[HSE06 on r²SCAN geometries] a-InGaZnO4 (cooling rate 3 K/ps), O atom (bonded to 1 In and 2 Ga; 2.77 Å from the defect) at interstitial H (charge -1; as a hydroxyl; nearest metals Ga at 2.4 Å, In at 2.7 Å, Ga at 2.7 Å, In at 2.9 Å and Ga at 3.2 Å) (remark: such values missed their lab check; a learned potential made the glass; it may ionize in a larger cell; metals trap two of the electrons, and in HSE06 such forms are almost never as stable as charge +1): quadrupole coupling C_Q of ¹⁷O = 6.21 MHz